Computed values

indium gallium zinc oxide (InGaZnO4) [P2/m], substitutional selenium on the oxygen site, Ga and Zn ordered in rows, charge +2, on the O site with 2 Ga at 1.90 Å and 2 Zn at 1.99 to 2.34 Å, atom: Zn with 3 O at 1.84 to 2.01 Å and 1 Se at 2.32 Å, 2.3 Å from the defect by PBEsol ΔSCF on r²SCAN geometries (remark: such values missed their lab check, which had only other elements) => Zn 2p core-level shift relative to the perfect crystal 1.18 eV